crystal; symmetry; case; functional; remark; electronic DOS in a window of about ±0.2 eV centered on the Fermi energy [states/eV per atom]
RhCu2Al3 (11-20) surface; P-3m1, no. 164; d_slab = 8.4 Å; HISS; doubtful; 0.286